{"compound": "wz-AlN:Ca,Ta with 4.17% Ca and 2.08% Ta as percentages of all cation sites", "system": "fully relaxed, single Al45Ca2TaN48 SQS", "method": "r²SCAN", "remark": "the same calculation in r2SCAN+rVV10 missed its lab check", "optical dielectric constant normal to the c-axis": 4.34, "εzz^∞ (z ∥ c)": 4.55}
{"compound": "amorphous SiO2 with 4.1 OH per nm²", "system": "band of the bend of OH bonded to Si (mixed with the Si-O stretch of OH bonded to Si; motion of the slab's own bonds; the lower in wavenumber of 2 such; one mode per cell) at the reacting site before the step O-H* + SiPh(OMe)3 → O-SiPh(OMe)2* + MeOH, 1.5 nm² cell", "method": "GGA-PBEsol", "remark": "not checked against measurements; one small patch, and a learned potential made the glass; less sure, as it couples to atoms that were held", "IR intensity per cell with the field normal to the surface [km/mol]": 21}
{"compound": "Si(001)-2×1 surface with a single subsurface C atom beneath the reactive site, otherwise clean", "system": "reaction Cl* + H* → HCl(g) (recombinative desorption) at neighbouring atoms of two dimers in one row (Si-Cl and Si-H), 2.36 nm² simulation cell", "method": "RPBE//r2SCAN+rVV10", "remark": "r2SCAN+rVV10 missed its lab check on barriers; a bare dimer is flat rather than buckled in some state; a state with two lone dangling bonds may have a lower, spin-polarized form", "activation energy [eV]": 2.46, "overall activation energy, largest rise from any state to a later one, with desorption included [eV]": 2.55}
{"compound": "(0001)-oriented β-Si3N4 with surface concentrations of 6.0 × 10¹⁴ NH2/cm² and 6.0 × 10¹⁴ NH/cm²", "system": "C atom (in C8H8O2Ru; bonded to H, 2 C and Ru; C-C 1.42 to 1.43 Å, C-Ru 2.16 Å; one of 2 alike) of the adsorbed product of the step Ru(chd)(CO)3 → Ru(chd)(CO)2* + CO (chd = 1,3-cyclohexadiene), adsorbate coverage of 0.67 per nm²", "method": "r2SCAN ΔSCF on r2SCAN+rVV10 geometries", "remark": "not checked against measurements; the product may have lower forms", "core-level C 1s binding-energy shift (relative to C bonded to H, 2 C and Ru in gaseous Ru(chd)(CO)3, 1.43, 1.51 and 2.22 Å from its heavy neighbours) [eV]": -1.20, "initial-state part of the C 1s shift (relative to C bonded to H, 2 C and Ru in gaseous Ru(chd)(CO)3, 1.43, 1.51 and 2.22 Å from its heavy neighbours) [eV]": -0.69, "final-state (screening) part of the C 1s shift (relative to C bonded to H, 2 C and Ru in gaseous Ru(chd)(CO)3, 1.43, 1.51 and 2.22 Å from its heavy neighbours) [eV]": -0.51}
{"compound": "CF2 adsorbed at the bare (010) face of β-Ga2O3", "system": "coverage 0.73 per nm², reacted: split into CF (on Ga and O) and F (on Ga), 1 C-F bond opened", "method": "r2SCAN+rVV10", "remark": "not checked against measurements; the surface is metastable, as it has a lower form; other products may be lower", "adsorption energy with surface reaction, referenced to the gas-phase molecule (exothermic negative) [eV]": -4.51}
{"compound": "wurtzite AlN", "space_group": "P6_3mc", "system": "O_N-V_Al pair, Cs geometry, charge q = -2", "method": "HSE06 at r2SCAN's lattice", "average distance between the defect O atom and 3 neighboring Al atoms [Å]": 1.821}
{"compound": "silicon (100) surface in the 2×1 reconstruction with one hydrogen atom bonded to each dimer atom", "system": "surface Si atom (bonded to 3 Si, and to In of the adsorbate; level with the adsorbate-free surface's top heavy atom) beside the adsorbed product of the step Si-H* + InMe3 → Si-InMe2* + CH4, adsorbate coverage of 0.85 per nm²", "method": "r2SCAN+rVV10", "remark": "the product may have lower forms", "lower end of the Si–Si bond-length range [Å]": 2.36, "longest Si–Si bond length [Å]": 2.41, "interatomic distance of the Si-In bond (substrate to adsorbate) [Å]": 2.59}
{"compound": "InP", "space_group": "F-43m", "system": "shifted antiphase boundary (APB) on the (110) plane, laterally displaced from the ideal structure", "method": "HSE06 on r2SCAN geometries", "remark": "not checked against measurements", "fault energy per unit area [mJ/m²]": 568}
{"compound": "zinc-blende InAs", "space_group": "F-43m", "system": "interstitial H, charge +1, no free-carrier scattering, 1e20 defects/cm³", "method": "HSE06 (partly with r2SCAN force constants) + T-matrix and Boltzmann transport", "remark": "the same calculation in r2SCAN missed its lab check on dopants that give free carriers; the defect's scattering is probably a little low; rough, as an atom is too loosely held to be harmonic", "lattice thermal conductivity κL at 200 K [W/mK]": 18.7, "lattice thermal conductivity κL at 400 K [W/mK]": 10.7, "lattice thermal conductivity κL at 600 K [W/mK]": 7.50}
{"compound": "a-InGaZnO (In:Ga:Zn = 2:1:1)", "system": "O atom (bonded to 1 In, 1 Ga and 2 Zn; 3.15 Å from the defect) at an O vacancy holding one H (charge -1; as H on metal; the missing O was bonded to 1 In, 1 Ga and 1 Zn; nearest metals Zn at 1.9 Å, In at 2.2 Å, Ga at 2.4 Å, Ga at 3.0 Å and Ga at 3.4 Å)", "method": "HSE06 on r2SCAN geometries", "remark": "such values missed their lab check; a learned potential made the glass; metals trap two of the electrons, and in HSE06 such forms are almost never as stable as charge +1; includes a lasting rearrangement of the glass", "electric quadrupole coupling constant C_Q of the O-17 nucleus [MHz]": -2.59}
{"compound": "cluster of 5 Ag atoms on Ru(0001)", "system": "most favorable adsorption geometry found, cluster unreacted with the surface", "method": "GGA-PBEsol", "remark": "the same calculation in r2SCAN+rVV10 missed its lab check", "energy gain per atom on clustering of isolated adatoms (positive if clustering is favorable) [eV]": 0.17, "adatom detachment energy (one atom, final state an isolated adatom) [eV]": 0.28, "formation energy per atom relative to the bulk metal [eV]": -0.04, "per-atom atomization energy of the supported cluster, to free atoms and the bare surface [eV]": 3.13, "ΔE of fission into supported clusters of size 3 and 2 [eV]": 0.38}
{"compound": "adsorbed CH3CCHCH on the Si-terminated (011) facet of PtSi (axes chosen so that b < a < c)", "method": "optB88-vdW//rev-vdW-DF2", "remark": "the same calculation in rev-vdW-DF2 missed its lab check", "formation energy relative to CH4(g) and H2(g) [eV]": 3.30}
{"compound": "Ag", "space_group": "Fm-3m", "system": "ruthenium on the silver sublattice at the γus configuration for (111) slip by 1/6[11-2]", "method": "r²SCAN", "magnetic moment of Ru at the site nearest the fault plane [Bohr magnetons]": 1.64, "magnetic moment of Ru far from the fault [Bohr magnetons]": 1.62}
{"compound": "a stack of α-In2Se3-type In2S3 (fourfold side up), α-In2Se3-type In2S3 (fourfold side down) and α-In2Se3-type In2S3 (fourfold side up) (bottom to top) in AcBbA BcCaB CbAaC stacking", "system": "sites lettered from the bottom, anions in capitals", "method": "LDA", "remark": "not checked against measurements", "vdW gap d_vdW between layers 1 and 2 from the bottom (atomic plane to atomic plane) [Å]": 2.825, "vdW gap d_vdW between layers 2 and 3 from the bottom (atomic plane to atomic plane) [Å]": 2.763}
{"compound": "Si–O bond cleavage in SiF3-OSiH3 (SiO2 cluster model) by HO2⁻ in aqueous solution with the anion's O–O bond left intact", "system": "associative pathway, 3 additional explicit waters, etchant concentration 1 mol/L", "method": "LC-ωPBE-D3(BJ)/SMD//B3LYP-D4", "remark": "this method missed its lab check; no saddle was found, so a constrained structure stands in for it; in ωB97M-V/SMD it lies below a neighboring minimum, so is no barrier from that side", "relative Gibbs energy of TS1 (Si-O formation, 25 °C, separated reactants taken as zero) [kJ mol⁻¹]": 18.8}
{"compound": "Hf0.5Zr0.5O2:Gd (Pca2₁, 6.25% cation-site substitution, 1.56% of O sites vacant for charge balance)", "system": "stress-free, one SQS (Hf15Zr15Gd2O63), homogeneous switching, polar layers become spacers and spacers become polar", "method": "LDA", "remark": "the same calculation in r2SCAN+rVV10 missed its lab check; real films switch at far lower fields", "theoretical intrinsic coercivity from the steepest slope of the polarization-reversal path, forward [MV/cm]": 9.7, "backward intrinsic coercive field (maximum-slope estimate from the switching path) [MV/cm]": 7.0}
{"compound": "amorphous In-Ga-Zn oxide (In:Ga:Zn = 2:1:2)", "system": "O atom (bonded to 2 In, 1 Ga and 1 Zn; 2.11 Å from the defect) at interstitial H (charge -1; as a hydroxyl; nearest metals Ga at 2.3 Å, In at 2.4 Å, Zn at 2.7 Å, In at 2.7 Å and Zn at 2.8 Å)", "method": "LAK on r2SCAN geometries", "remark": "such values missed their lab check; a learned potential made the glass; it may ionize in a larger cell; metals trap two of the electrons, and in HSE06 such forms are almost never as stable as charge +1", "electric quadrupole coupling constant C_Q of the O-17 nucleus [MHz]": -3.10}
{"compound": "gas-phase reaction W(NEt2)5 → WH(NEt2)4 + EtN=CHMe", "method": "ωB97M(2)//PBE0-D3(BJ)", "remark": "not checked against measurements", "ΔH_298K for the reaction [kJ mol⁻¹]": 90.0}
{"compound": "HfCl4* dissociation to HfCl3* + Cl* on the HfN(100) surface exposing both Hf and N", "method": "RPBE//rev-vdW-DF2", "remark": "the program warned about an electronic state", "reaction barrier measured from the adsorbed reactant [eV]": 1.16, "ETS − E(gas-phase reactant) [eV]": -1.41}
{"compound": "substrate-free TiO2 film (tetragonal rutile, P42/mnm) with (101) orientation and 6 layers of cations", "system": "(2×1) surface cell of 50 Å², 2 HCl adsorbed per side", "method": "r2SCAN+rVV10", "remark": "not checked against measurements", "surface stress along the 9.17 Å cell edge (tensile positive) [N/m]": -1.28, "surface stress perpendicular to the 9.17 Å cell edge (tensile positive) [N/m]": -0.02, "absolute shear surface stress along the 9.17 Å lattice vector [N/m]": 0.10}
{"compound": "CH3NH* dissociation to CH3N* + H* on the Al3Sc(111) surface exposing both Al and Sc", "method": "optB88-vdW//rev-vdW-DF2", "remark": "the same calculation in rev-vdW-DF2 missed its lab check", "reaction barrier measured from the adsorbed reactant [eV]": 0.82}
{"compound": "a-InGaZnO4 model prepared by cooling at 270 K/ps", "system": "Ga atom (neighbours O at 1.85, 1.87 and 1.93 Å; H at 1.57 Å; nearest metal Zn at 3.00 Å; 1.57 Å from the defect) at an O vacancy holding one H (charge -1; as H on metal; the missing O was bonded to 2 In, 1 Ga and 1 Zn; nearest metals In at 1.9 Å, Ga at 1.9 Å, Zn at 2.0 Å, In at 2.7 Å and Ga at 3.6 Å)", "method": "r²SCAN", "remark": "not checked against measurements; a learned potential made the glass; it may ionize in a larger cell; metals trap two of the electrons, and in HSE06 such forms are almost never as stable as charge +1; without the cell's charged background, about 0.2 eV higher per unit of positive charge; with the core hole its sign may differ", "initial-state chemical shift of the Ga 1s binding energy from its mean in the defect-free film [eV]": 0.26, "initial-state chemical shift of the Ga 1s XPS binding energy from the same atom's defect-free value [eV]": 0.03}
{"compound": "Ta at the Σ3 (111)[1-10] symmetric tilt grain boundary in bcc Mo", "system": "one solute atom per 0.69 nm²", "method": "GGA-PBEsol", "remark": "the same calculation in r2SCAN missed its lab check", "E_seg,min (from a bulk Mo substitutional site, negative if bound) [eV]": 0.03}
{"compound": "amorphous Ga-Zn oxide (Ga:Zn = 1:2)", "system": "H atom (neighbours Zn at 1.68 Å (which has 3 O), Zn at 1.85 Å (4 O); nearest O at 2.51 and 2.54 Å) with the most spin in its sphere at interstitial H (charge 0; as H on metal; nearest metals Zn at 1.7 Å, Zn at 1.9 Å, Ga at 2.9 Å, Zn at 3.6 Å and Ga at 3.7 Å)", "method": "LAK on r2SCAN geometries", "remark": "a learned potential made the glass; the structure isn't a minimum in HSE06; this form is never the stable one in HSE06", "one-third of the trace of the ¹H hyperfine tensor [MHz]": 633, "¹H hyperfine interaction along the principal axis of weakest coupling [MHz]": 631, "principal ¹H hyperfine coupling constant of intermediate magnitude [MHz]": 633, "principal ¹H hyperfine coupling constant of greatest magnitude [MHz]": 635}